Na₄GaCl₅ (C2/m)
functional: PET-OMat-S (machine-learned potential)
remark: without LO-TO splitting
highest optical phonon frequency at Γ: 190 cm^-1